First-principles data

cubic W (tungsten) (Im-3m), (433) face, unreconstructed (211) vicinal by r2SCAN+rVV10 on rescaled PBEsol geometries (remark: not checked against measurements) -> WF 4.23 eV [experiment: work function 4.2 eV ((433) face)]